{"compound": "InGaZnO4 in a low-density amorphous state at 5.53 g/cm³", "system": "In atom (neighbours O at 2.03, 2.09, 2.17, 2.18 and 2.21 Å; nearest metal In at 3.12 Å; 2.29 Å from the defect) at an O vacancy (charge +1; the missing O was bonded to 3 In; nearest metals In at 2.1 Å, In at 2.3 Å, In at 2.4 Å, Ga at 3.6 Å and Zn at 3.7 Å)", "method": "r2SCAN meta-GGA", "remark": "a learned potential made the glass; this form is never the stable one in HSE06", "net s spin on the atom (in its PAW sphere) [electrons]": 0.005, "net p spin on the atom (in its PAW sphere) [electrons]": 0.000, "net d spin on the atom (in its PAW sphere) [electrons]": 0.001}